PBEsol predicts that GeSiO$_4$ [P2$_1$] has an incompressibility of 16 GPa.
PET-OMat-S (machine-learned potential) predicts that cadmium tin phosphide [P3m1] has an incompressibility of 51 GPa.
PET-MAD-S 1.6 (machine-learned potential) gives CaZn$_2$Cu$_3$ [Cmmm] an incompressibility of 82 GPa.
PET-OMat-S (machine-learned potential) predicts that TaVN$_2$ [P$\bar{6}$] has an incompressibility of 302 GPa.
PBEsol predicts that Si3Ge2Sn [P3m1] has an incompressibility of 72 GPa.
PET-OMat-S+D3(BJ) (machine-learned potential) predicts that CdZn$_3$S$_2$Se$_2$ [P3m1] has an incompressibility of 63 GPa.
SevenNet-l3i5 (machine-learned potential) predicts that NaAgN$_2$O$_4$ [Cm] has an incompressibility of 18 GPa.
MEAM (force field) predicts that CoCu$_3$ [Cmcm] has an incompressibility of 156 GPa.
PBE predicts that Ti$_2$PtPdSi$_2$ [Pmn2$_1$] has an incompressibility of 178 GPa.
PBE predicts that InGaAlAs$_3$ [P3m1] has an incompressibility of 55 GPa.
r2SCAN gives GaAl$_3$As$_4$ [Pm] an incompressibility of 76 GPa.
PBE predicts that Ag$_2$AlGaTe$_4$ [I$\bar{4}$] has an incompressibility of 42 GPa.
PBEsol predicts that BaSc2B2O7 [R32] has an incompressibility of 75 GPa.
MACE-MPA-0 (machine-learned potential) gives Dy$_2$TaNbO$_8$ [P2] an incompressibility of 148 GPa.
PBEsol predicts that RuRh$_2$CoAl$_4$ [P4mm] has an incompressibility of 209 GPa.
PBEsol predicts that InAl2As2Sb [P3m1] has an incompressibility of 57 GPa.
PBEsol gives L10 PdPt an incompressibility of 249 GPa.
PBEsol predicts that Nb$_2$Cr$_2$CN [P4mm] has an incompressibility of 299 GPa.
PBE gives HfZr$_2$TiN$_4$ [P4/mmm] an incompressibility of 258 GPa.
MACE-MPA-0 (machine-learned potential) gives TaNbAs4 [Cm] an incompressibility of 144 GPa.
MACE-MPA-0 (machine-learned potential) predicts that GaVC2 [P63mc] has an incompressibility of 168 GPa.
MACE-MPA-0 (machine-learned potential) gives CoAgCu [P2$_1$/m] an incompressibility of 119 GPa.
PET-OMat-S+D3(BJ) (machine-learned potential) predicts that titanium tetrachloride [P2/c] has an incompressibility of 13 GPa.
SevenNet-l3i5 (machine-learned potential) predicts that Ni$_4$MnAl$_3$ [Im$\bar{3}$m] (remark: not the ground state) has an incompressibility of 164 GPa.
SevenNet-0 (machine-learned potential) predicts that BaGa$_5$ [P6/mmm] has an incompressibility of 39 GPa.
PBEsol gives Cd$_3$ZnTeS$_3$ [R3m] an incompressibility of 58 GPa.
r2SCAN predicts that Pd$_3$PtS$_4$ [Fmmm] has an incompressibility of 118 GPa.
PET-OMAD-S (machine-learned potential) predicts that Ag$_3$NbTeS$_3$ [R3m] has an incompressibility of 27 GPa.
SevenNet-l3i5 (machine-learned potential) gives ZrNiSi$_2$ [Pmn2$_1$] an incompressibility of 133 GPa.
SevenNet-0 (machine-learned potential) predicts that Co$_4$HfZrSi$_4$ [Cmmm] has an incompressibility of 174 GPa.
PET-MAD-S 1.6 (machine-learned potential) gives Ti$_2$HfCN$_2$ [Immm] an incompressibility of 245 GPa.
PET-MAD-S 1.6 (machine-learned potential) predicts that Ta3W3C5 [Cm] has an incompressibility of 313 GPa.